HfTi2Fe3Ir2RhGa3 [No. 8]
functional: r²SCAN
mixing enthalpy with respect to Imm2 HfTi2Fe3Rh3Ga3 and Imm2 HfTi2Fe3Ir3Ga3: 1.066 meV atom⁻¹